{"compound": "KScO2", "space_group": "R-3m", "method": "r2SCAN+rVV10", "compression modulus [GPa]": 113}
{"compound": "monoclinic NbO4Pr", "space_group": "C2/c", "method": "DFT (r2SCAN)", "compression modulus [GPa]": 110}
{"compound": "AlAsO4", "space_group": "P2/c", "method": "DFT-PBE", "compression modulus [GPa]": 213, "experiment": "AlAsO4 (trigonal, P3121): bulk modulus 36 GPa"}
{"compound": "orthorhombic HfP2", "space_group": "Pnma", "method": "r2SCAN+rVV10", "compression modulus [GPa]": 140}
{"compound": "tetragonal Ge2MgY2", "space_group": "P4/mbm", "method": "DFT (r2SCAN)", "compression modulus [GPa]": 78}
{"compound": "orthorhombic BrCl2O3Y3", "space_group": "Pmmn", "method": "DFT (r2SCAN)", "compression modulus [GPa]": 34}
{"compound": "LuAgTl", "space_group": "P-62m", "method": "DFT (r2SCAN)", "compression modulus [GPa]": 78}
{"compound": "thortveitite-type Mg2As2O7", "space_group": "C2/m", "method": "r2SCAN+rVV10", "compression modulus [GPa]": 120}
{"compound": "hexagonal As2In2Sr", "space_group": "P6_3/mmc", "method": "r2SCAN+rVV10", "compression modulus [GPa]": 53}
{"compound": "tetragonal CuO2Rb5S", "space_group": "P4/mmm", "method": "r2SCAN+rVV10", "compression modulus [GPa]": 27}
{"compound": "AlRhSe3", "space_group": "Pna21", "method": "DFT (r2SCAN)", "compression modulus [GPa]": 104}
{"compound": "orthorhombic AlPdPt", "space_group": "Pnma", "method": "DFT-PBE", "compression modulus [GPa]": 177}
{"compound": "triclinic Ba5H2O9", "space_group": "P1", "method": "DFT (r2SCAN)", "compression modulus [GPa]": 65}
{"compound": "orthorhombic EuH2Rh5", "space_group": "Cmmm", "method": "DFT (r2SCAN)", "compression modulus [GPa]": 157}
{"compound": "trigonal CsO3RbTe", "space_group": "P-3m1", "method": "r2SCAN+rVV10", "compression modulus [GPa]": 27}
{"compound": "orthorhombic CdClI2Tl", "space_group": "Cmcm", "system": "NM calculation", "method": "DFT (r2SCAN)", "compression modulus [GPa]": 20}
{"compound": "ScNi", "space_group": "Cmcm", "method": "DFT (r2SCAN)", "compression modulus [GPa]": 101}
{"compound": "cubic Be3Co", "space_group": "Fm-3m", "method": "DFT (r2SCAN)", "compression modulus [GPa]": 155}
{"compound": "Gd2(CN2)3", "space_group": "C2/m", "method": "r2SCAN+rVV10", "compression modulus [GPa]": 108}
{"compound": "orthorhombic Er2Ir3Si5", "space_group": "Ibam", "method": "DFT-PBE", "compression modulus [GPa]": 168}
{"compound": "cubic CaCdInY", "space_group": "F-43m", "method": "DFT (r2SCAN)", "compression modulus [GPa]": 50}
{"compound": "trigonal Ba3Nb2O9Sr", "space_group": "P321", "method": "DFT (r2SCAN)", "compression modulus [GPa]": 95}
{"compound": "monoclinic C5GdHfTa3", "space_group": "Cm", "method": "DFT (r2SCAN)", "compression modulus [GPa]": 259}
{"compound": "orthorhombic CsNaO3Sn", "space_group": "Cmcm", "method": "r2SCAN+rVV10", "compression modulus [GPa]": 63}